NiAl in Pm-3m, step along [001] on the (110) surface, unreconstructed, one layer high, from the vicinal (320) surface with terraces 10.1 Å wide, second lowest-energy edge termination in PBEsol at midway chemical potentials, whose least coordinated atom is Ni with 8 neighbours, with 0.5 fewer Al atoms per period than the crystal and its terraces would have, mean over the Al atoms with 10 neighbours within 2.98 Å by GGA-PBEsol -> outward relaxation perpendicular to the vicinal surface relative to the bulk-terminated position 0.07 Å, mean signed deviation of bond lengths from their bulk values 0.7 %
copper in No. 225, step along [1-12] on the (110) surface, vicinal (7 5 1̄), 6.2 Å terraces, step height 1 ML, no reconstruction, Cu site with CN = 6 for r_cut = 3.03 Å by GGA-PBEsol -> outward relaxation perpendicular to the vicinal surface relative to the bulk-terminated position -0.14 Å, mean signed deviation of bond lengths from their bulk values -2.9 %, centre of the occupied d band (εd − EF) -2.32 eV
titanium nitride in No. 225, (100)-oriented surface, 16.9 Å slab model cleaved across an interlayer gap of 2.12 Å, relaxed with (1×1) periodicity, each face ending in Ti and N, Ti atom 0.17 Å deeper than the atom nearest the vacuum by r²SCAN -> atomic displacement along the outward surface normal from the bulk-truncated position -0.12 Å, lateral displacement relative to the bulk-terminated position 0.00 Å, q_Bader 1.84 e, shortest Ti-N interatomic distance 1.986 Å
cobalt disilicide, A step (close-packed, with a square microfacet) on the (111) surface, fluorite phase, average over 7-coordinate Co atoms (bond cutoff 2.76 Å) on the unreconstructed (335) vicinal surface, steps one trilayer high, 11.9 Å wide terraces capped by a full Si–Co–Si trilayer, edge termination favoured by PBEsol at midpoint chemical potentials, Si-rich by 1 atom per repeat compared with crystal and terraces, with minimum coordination 5 at Si by GGA-PBEsol -> outward relaxation perpendicular to the vicinal surface relative to the bulk-terminated position 0.01 Å, mean signed deviation of bond lengths from their bulk values -0.8 %, centre of the occupied d band (εd − EF) -2.24 eV